Simulation summary

* Rh₄Ni₅ (I4/mmm): PBEsol K0 247 GPa
* stannite GaZn₂CuS₄, temperature: 300, grain: 20, mass of: S, mass: 79.0: Boltzmann equation in r2SCAN, with S's mass set to 79 direction-averaged κL (20 nm grains, 300 K, r²SCAN phonon BTE, one element's mass changed) 2.66 W/m-K
* Pt₃Se₂(101̄4) (R32): r2SCAN (remark: perhaps lowered by a distortion) surface energy σ 0.57 J/m2
* Ir₂Ca₄O₉ (C2/m): r2SCAN (remark: the magnetic order is undecided) net magnetic moment μ 0.27 μ_B/atom